Computed values

- Y2P4O13 [C222_1, orthorhombic]: r2SCAN meta-GGA Kurtz–Perry effective second-harmonic generation coefficient dKP 0.03 pm/V, maximum SHG coefficient d for parallel pump and harmonic polarizations 0.05 pm/V, Miller's delta 0.008 pm/V